Calculated properties

ZnCaAs (010) (C2/m) (6.3 Å film) was studied in GGA-PBEsol, where its ionization energy equals 3.53 eV.